According to RPA@r2SCAN, HfMoSi2C4 (P3m1, trigonal) has an energy of formation of 0.06 eV/atom. According to r2SCAN+D3(BJ), LaYGaIn (F-43m, cubic) has an energy of formation of -0.62 eV/atom. According to WC, VCuAl (P4/nmm, tetragonal) has a density of states within about 0.2 eV of the Fermi level of 0.507 states/eV per atom. At the PBEsol level, La2GeTiO6 (R-3, rhombohedral) shows a shear modulus (Hill average) of 36.48 GPa, a Young's modulus (Hill average) of 99.54 GPa, an elastic constant C11 of 227.1 GPa, an elastic constant C12 of 122.5 GPa and an elastic constant C13 of 63.43 GPa.